Task: estimate the the study of adsorption in HSE06+D4 (starting from r2SCAN's structures) result for the Sc5Hf5C2N8 (01-120) surface (R-3m).
Answer: HSE06-D4 Ead of H -0.36 eV

Task: estimate the DFT (r2SCAN) result for RbSrRu3RhAs4 (Pmm2).
Answer: calculated band-gap energy 0.00 eV

Task: estimate the DFT (r2SCAN) result for ScTiCu2As3 (R3m).
Answer: bulk elastic modulus 109 GPa

Q: What does DFT (r2SCAN) give for Sr3BN3 (P4/mmm)?
A: The total magnetic moment per atom is 0.00 μB/atom.

Q: What does DFT (r2SCAN) give for MnFeOs2 (Ama2)?
A: The formation energy is 0.03 eV per atom.

Q: What does G0W0@r2SCAN give for LiCoP (Pnma) (start: r²SCAN)?
A: The quasiparticle renormalization factor Z at EF from G₀W₀ on top of r²SCAN is 0.62, the G0W0/r2SCAN relative band narrowing at EF is 12 % and the occupied quasiparticle bandwidth from one-shot GW on r2SCAN is 6.90 eV.

Q: What does hybrid DFT (HSE06) give for BaPdS (Cmcm)?
A: The calculated Eg^dir is 0.78 eV.

Task: estimate the DFT (r2SCAN) result for the (110) surface of TiMnCo (Cmcm).
Answer: vacuum work function 4.16 eV